DFT results

When the etch step (*O)3Si(OH) + HF(g) + NH3(g) → (*O)3SiF + H2O(g) + NH3(g) (HF replacing OH, with NH3 as the proton's relay) on hydroxylated α-quartz SiO2(10-10) with 7.6 vicinal silanols nm⁻² (in-plane cell area of 1.31 nm²) is calculated with r2SCAN+rVV10 (remark: the saddle covers only a later part of the step), the Si-F distance at the transition state (a bond that the reaction forms) is 1.64 Å, the N-H distance at the transition state (a bond that the reaction forms) is 1.02 Å, the O-H distance at the transition state (a bond that the reaction forms) is 1.18 Å, the F-H distance at the transition state (a bond that the reaction breaks) is 3.02 Å, the N-H distance at the transition state (a bond that the reaction breaks) is 1.33 Å and the Si-O distance at the transition state (a bond that the reaction breaks) is 1.97 Å.
We ran r2SCAN on heavily doped SiGe (F-43m) with 1.56% substitution of Ge by Be ([Be] = 3.7×10²⁰ cm⁻³) (periodically doped ordered alloy, neutral impurities, r2SCAN cell parameters from before doping) (remark: the same calculation in HSE06 missed its lab check) and found that its change from spin-orbit coupling in the optical effective mass (undoped host with as many holes in rigid bands) is 8 %.
We ran PBEsol on cation-deficient wurtzite AlN with 2.08% of cation sites vacant to compensate Si on 6.25% of cation sites ((0001) epitaxial film, biaxial strain of 0%, alloy modelled by one Al44Si3N48 SQS, spatially uniform P reversal passing through hexagonal BN-like layers) (remark: the same calculation in r2SCAN+rVV10 missed its lab check; real films switch at far lower fields) and found that its intrinsic coercive field from the path's steepest slope (forward) is 33.9 MV/cm and its intrinsic coercive field from the path's steepest slope (backward) is 33.9 MV/cm.
When the gas-phase abstraction reaction of Nb(CH3O)5 with OH to give Nb(CH3O)4(HCHO) and H2O is calculated with transition-state theory with Eckart tunneling on ωB97M-V//ωB97X-D3(BJ) (remark: not checked against measurements; in ωB97M-V at 300 °C it's limited by collisions, so only an upper bound; overstated, as the saddle lies below the reactants), the log10 of the rate constant in cm³ molecule⁻¹ s⁻¹ (100 °C, high-pressure limit) is -9.3, the log10 of the rate constant in cm³ molecule⁻¹ s⁻¹ (200 °C, high-pressure limit) is -9.2, the log10 of the rate constant in cm³ molecule⁻¹ s⁻¹ (300 °C, high-pressure limit) is -9.2 and the log10 of the rate constant in cm³ molecule⁻¹ s⁻¹ (400 °C, high-pressure limit) is -9.2.
When tellurium ad-atom on a single freestanding sheet of 2H-phase WSe2 is calculated with dielectric-dependent range-separated hybrid r2SCAN (remark: depends on the cell's size; a charge is only barely stable; such values missed their lab check), the transition level above valence band (+1/0) is 0.05 eV, the transition level below conduction band (+1/0) is 2.53 eV and the transition level relative to the vacuum level (+1/0) is -5.72 eV.
We ran r2SCAN+rVV10 on a 2-atom Nb cluster on monolayer WS2 (unreacted with the surface) (remark: this method missed its lab check) and found that its energy of the heaped or upright form less the flat-lying form is 1.07 eV.
We ran LAK on r2SCAN geometries on an In atom (bonded to 6 O; 3.30 Å from the defect) at interstitial H (charge -1; as a hydroxyl; nearest metals Ga at 2.3 Å, In at 2.7 Å, In at 2.8 Å, In at 2.9 Å and In at 3.1 Å) in amorphous In-Ga oxide (In:Ga = 3:1) (remark: such values missed their lab check, which had only other elements; a learned potential made the glass; metals trap two of the electrons, and in HSE06 such forms are almost never as stable as charge +1; includes a lasting rearrangement of the glass) and found that its quadrupole coupling C_Q of ¹¹⁵In is 232 MHz.
When the reaction Ga-O + HF → Ga-F + H-O of one molecule with one Ga-O bond in vitreous Ga2O3 (bond selected as typical, Ga–O distance 2.01 Å, first shell of 6 O for the attacked Ga and 3 Ga for the leaving O, Ga–O–Ga angles involving the bond 107°, 131°) is calculated with PBE0-D3(BJ) on r2SCAN+rVV10 geometries (remark: a learned potential made the glass), the computed gap of the cell at Γ (before the molecule comes) is 4.38 eV.
When an O atom (bonded to 1 In and 3 Zn; 3.94 Å from the defect) at an O vacancy with one H 2.1 Å away (charge -1; as H on metal; the missing O was bonded to 1 Ga and 2 Zn; the metals nearest to the vacant site are Ga at 1.5 Å, Zn at 1.6 Å, Zn at 1.9 Å, Ga at 3.3 Å and Zn at 3.4 Å) in amorphous In-Ga-Zn oxide (In:Ga:Zn = 1:1:4) is calculated with r2SCAN (remark: such values missed their lab check; a learned potential made the glass; it may ionize in a larger cell; metals trap two of the electrons, and in HSE06 such forms are almost never as stable as charge +1; the sign means little, as η is near 1), the quadrupole coupling C_Q of ¹⁷O is 2.28 MHz and the field-gradient asymmetry η is 1.
We ran PBE0-D3(BJ)//ωB97X-D3(BJ) on the vapor-phase conversion of MoI4 into MoH2I4 via H2 oxidative addition (remark: the same calculation in ωB97M-V missed its lab check on activation energies; the saddle lies below the product) and found that its activation enthalpy at 298 K (from separated reactants, singlet path) is 97.6 kJ/mol.
We ran r2SCAN on HSE06 geometries on a Ga–Zn defect pair (Ga_Al–Zn_Al) in 2H-aluminium nitride (charge +1, spin 1, about Cs symmetry, nucleus: Al with 4 N at 1.87 to 1.91 Å, 1.91 Å from the atom with the most spin) (remark: the isotropic part lacks core polarization) and found that its isotropic ²⁷Al hyperfine coupling a is -9.54 MHz and its axial ²⁷Al hyperfine coupling b (A∥ = a + 2b) is 0.51 MHz.
We ran RPBE//rev-vdW-DF2 on bond cleavage in CH3CH2I* to yield C2H5* and I* on Rh(111) with an acetylacetonate adlayer of 1.9 ligands nm⁻² (1.57 nm² cell, acac: acetylacetonate) (remark: not checked against measurements) and found that its reaction energy (each species adsorbed separately) is -1.09 eV.
We ran HSE06-D3(BJ)//r2SCAN+rVV10 on the reaction O-H* + WF6 → O-WF5* + HF (first ligand exchange) on 4H-SiC(0001), with one OH on each top Si atom (0.98 nm² cell) (remark: not checked against measurements; on the hexagonally stacked one of this polytype's two terraces) and found that its reaction energy (from the separated reactants to the separated products) is -0.05 eV, its reaction energy (from the separated reactants to the adsorbed products, before desorption) is -0.26 eV and its desorption energy of the gaseous product is 0.21 eV.
We ran LDA on r2SCAN+rVV10 geometries on Zr in place of Hf at the 180° domain wall on (010) in polar orthorhombic (Pca21) Hf0.5Zr0.5O2 (with the tetragonal pattern kept and the polar layers in register, cations ordered in planes that alternate along c, at -2% biaxial strain across the polar axis, charge 0, defect at (0, 0, 0) of the non-polar parent's cell, one defect per 53 Å² of wall, wall moving with oxygen staying in its cation tetrahedron) (remark: not checked against measurements; may be far too low, as this method favours a form midway through the step) and found that its barrier for the wall to step through the defect (easier direction) is 0.202 eV and its barrier for the wall to step through the defect (harder direction) is 0.255 eV.
We ran harmonic transition-state theory on RPBE//rev-vdW-DF2 on the elementary step TiCl4(ads) + H(ads) → TiCl3(ads) + HCl(ads) on Al-terminated Al3Ti(110) at a precoverage of 17.1 H nm⁻² (A = 1.4 nm²) (remark: an adsorbed state may be short-lived; the barrier may be far too high, as the path may not begin at the reactant's lowest pose; the surface itself rearranges; the layer rearranges into a higher form than its reference, and a lower one may exist; the search may have missed a lower arrangement of the layer; may be too fast, as any rise to the separated fragments isn't counted) and found that its log10 of the forward rate constant in s⁻¹ (200 °C, per site at unit coverages) is -14.1, its log10 of the forward rate constant in s⁻¹ (300 °C, per site at unit coverages) is -9.4 and its log10 of the forward rate constant in s⁻¹ (400 °C, per site at unit coverages) is -6.0.
We ran LAK on r2SCAN geometries on an O atom (bonded to 2 In and 2 Zn; 3.31 Å from the defect) at an O vacancy holding one H (charge +1; as H on metal; the missing O was bonded to 1 In and 2 Ga; nearest metals Ga at 1.6 Å, Ga at 2.8 Å, In at 2.8 Å, In at 2.9 Å and Zn at 3.2 Å) in amorphous multicomponent oxide with In, Ga and Zn cations in a mole ratio of 1:2:1 (remark: such values missed their lab check; a learned potential made the glass) and found that its quadrupole coupling C_Q of ¹⁷O is -1.90 MHz.